At the HSE level, Ba2SrMn2O8 in R-3m (+1.5% biaxial strain in the (0001) plane, other dimensions held) shows a largest spin moment on one atom of 1.627 μB, an energy relative to the unstrained cell of 3.381 meV/atom and a mean in-plane stress, positive in tension of 2.306 GPa.